formula; symmetry; case; method; S at carrier concentration 1e+18 cm⁻³ and T = 300 K [μV/K]; S at carrier concentration 1e+19 cm⁻³ and T = 300 K [μV/K]; S at carrier concentration 1e+20 cm⁻³ and T = 300 K [μV/K]
wurtzite-derived Mg2SbN3; Cmc21; mobile electrons; r²SCAN + spin-orbit coupling; -310; -133; -36